Simulation summary

SiO2(101) (α-cristobalite, 4.9 single silanols/nm²), reaction O-H* + SiI4 → O-SiI3* + HI (first ligand exchange), 1.63 nm² cell | r2SCAN+rVV10 | TS bond length of the new H-I bond 2.65 Å | TS bond length of the new Si-O bond 1.96 Å | saddle-point distance R(O···H) of the bond broken in the reaction 0.98 Å | saddle-point distance R(Si···I) of the bond broken in the reaction 2.70 Å